When monoclinic Al$_{2}$Si$_{2}$O$_{7}$ (C2/c) is calculated with r2SCAN+rVV10, the bulk modulus is 148 GPa.
When rhombohedral YBiO$_{3}$ (R3c) is calculated with r2SCAN+rVV10, the bulk modulus is 71 GPa.